Calculated properties

Compound & Symmetry & Functional & Result \\
\hline
VCoGa & P63/mmc & DFT (r2SCAN) & average Bader volume per V atom 10.3 Å³; average Bader volume per Co atom 13.1 Å³; average Bader volume per Ga atom 13.3 Å³ \\
Tl$_{4}$O$_{3}$ & P2$_{1}$/m, No. 11 & r²SCAN+rVV10 shifted to the HSE06 gap & refractive index at 589 nm nearly normal to the ab plane 3.46; refractive index at 589 nm for light polarized along b 3.52; principal refractive index at 589 nm (7° from a) 3.68 \\
Zr$_{5}$TaZn$_{4}$ & P4/mmm, No. 123 & DFT (r2SCAN) & heat of formation -0.22 eV per atom \\
HfNbCu$_{2}$Si$_{4}$ & P4mm, No. 99 & DFT (r2SCAN) & plasma frequency 3.06 eV; Fermi velocity v$_{F}$ (rms) 5.49 ×10⁵ m/s; λ × ρ$_{0}$ 30.2 ×10⁻¹⁶ Ω m²; minimum plasma energy ħω_p 1.55 eV; highest plasma frequency ω$_{p}$ in any direction 3.59 eV; figure of merit ρλ along the optimal transport axis 22.4 ×10⁻¹⁶ Ω m² \\
Hf$_{5}$Ge$_{2}$Si$_{2}$ & Cmce, No. 64 & DFT (r2SCAN) & computed bandgap 0.00 eV \\
L12 UIn$_{3}$ & - & DFT (r2SCAN) & reflectivity at 450 nm 62 %; reflectivity at 550 nm 66 %; reflectivity at 633 nm 66 %; reflectivity at 650 nm 65 % \\
Eu$_{2}$Ge & Pnma, No. 62 & DFT (r2SCAN) & elastic modulus c$_{44}$ 19.7 GPa; elastic modulus c$_{55}$ 19.9 GPa; elastic modulus c$_{66}$ 28.3 GPa \\
KFeInH$_{6}$ & P312, No. 149 & DFT (r2SCAN) & K 3p orbital occupancy per atom 6.0; normalized first moment of the occupied K 3p projected density of states about the VBM -14.28 eV; Fe 3d orbital occupancy per atom 7.2; normalized first moment of the occupied Fe 3d projected density of states about the VBM -0.89 eV; In 5s orbital occupancy per atom 1.0; normalized first moment of the occupied In 5s projected density of states about the VBM -6.10 eV \\
Zr$_{3}$RhAu$_{2}$Al$_{3}$ & P$\bar{6}$2m, No. 189 & DFT (r2SCAN) & real part of the dielectric function at 633 nm 1.2; imaginary dielectric function ε$_{2}$(633 nm) 20 \\
CsLiCuBr$_{4}$ & P$\bar{1}$, No. 2 & r²SCAN+rVV10 & closest Cu–Br contact distance 2.36 angstrom; closest Li–Br contact distance 2.55 angstrom; closest Cs–Br contact distance 3.67 angstrom \\
CsEu(SeO$_{4}$)$_{2}$ & R$\bar{3}$, No. 148 & DFT (r2SCAN) & closest Se–O contact distance 1.62 angstrom; closest Eu–O contact distance 2.32 angstrom; closest Cs–O contact distance 3.25 angstrom \\
Cs3Ce2AcS6 & C2/m & r²SCAN+rVV10 shifted to the HSE06 gap & n(589 nm, E ⊥ ab) 1.98; index of refraction along a at a wavelength of 589 nm 2.05; refractive index at 589 nm for light polarized along b 2.06 \\
Tl$_{2}$InPu$_{3}$O$_{12}$ & C2, No. 5 & hybrid DFT (HSE06) & computed bandgap 2.11 eV \\
Ti$_{4}$C$_{2}$ON & P2/m, No. 10 & DFT (r2SCAN) & Ti 3d orbital occupancy per atom 2.6; band center ε_3d − E$_{F}$ of occupied Ti states -3.76 eV; C 2p orbital occupancy per atom 3.4; band center ε_2p − E$_{F}$ of occupied C states -3.91 eV; O 2p orbital occupancy per atom 5.0; band center ε_2p − E$_{F}$ of occupied O states -6.73 eV \\
Hf$_{6}$PdGe$_{2}$ & P$\bar{6}$2m, No. 189 & DFT (r2SCAN) & Ge NQCC (absolute value) 20.2 MHz; max. NQR freq. (Ge) 3.37 MHz \\
Sb3O2S3 & I4/mmm & r²SCAN+rVV10 & heat of formation -0.68 eV per atom \\
Sc6ZrS8 & Fm-3m & DFT (r2SCAN) & interband ε$_{2}$ at 3 eV 1.4; interband ε$_{2}$ at 5 eV 6.6 \\
Nb$_{2}$Rh$_{9}$Zn & P4/mmm, No. 123 & DFT (r2SCAN) & density of states at the Fermi energy 0.69 per eV per atom \\
ZrCu & Pnma, No. 62 & DFT (r2SCAN) & interband ε$_{2}$ at 3 eV 12; interband ε$_{2}$ at 5 eV 6.8 \\
YFe$_{2}$B$_{2}$ & I4/mmm, No. 139 & DFT (r2SCAN) & mean imaginary part of the interband dielectric function from 800 to 2500 nm 28 \\
NaMoF$_{4}$ & P2$_{1}$/c, No. 14 & r²SCAN+U & average Bader volume per Na atom 8.4 Å³; average Bader volume per Mo atom 13.0 Å³; average Bader volume per F atom 15.6 Å³ \\
Ir$_{2}$GeSi & Pmn2$_{1}$, No. 31 & DFT (r2SCAN) & heat of formation -0.52 eV per atom \\
Y$_{2}$NiIr$_{3}$Ga$_{4}$ & P$\bar{4}$m2, No. 115 & DFT (r2SCAN) & small-sphere absorption in water over the 400–700 nm range 16 μm²/μm³; small-sphere absorption in water over the 700–1350 nm range 5.7 μm²/μm³ \\
La$_{2}$RhAgGa & P2$_{1}$/m, No. 11 & DFT (r2SCAN) & closest Rh–Ga contact distance 2.48 angstrom; closest Ag–Ga contact distance 2.68 angstrom; closest La–Rh contact distance 2.88 angstrom \\